Simulation summary

SrIn2N2 [P63/mmc], (11-20) surface, 3.5 Å film / r2SCAN / surface energy γ: 0.83 J m-2
Ag1 Al3(1 0 0) slab [P4/nmm], 7.2 Å thin film / r2SCAN / surface energy γ: 1.01 J m-2